r²SCAN predicts that a (01-12)-oriented surface of Sc4IrCu2Al (space group R-3m) (outermost layer Cu, subsurface Sc) has a specific surface energy of 1.39 J m⁻².